* hafnium zirconate(010) surface (Pmmn), film 7.1 angstroms in thickness: DFT-PBEsol ionization potential 5.85 eV
* Na2LiF3(10-10) surface (P-3m1), film 5.5 angstroms in thickness: PBE+D4 ionization potential 7.48 eV
* YBi3O4Cl4, 2D slab: DFT-PBEsol (remark: doubtful) ionization potential 6.97 eV
* In2PAs(11-20) surface (P3m1), film 8.4 angstroms in thickness: DFT-PBEsol ionization potential 5.25 eV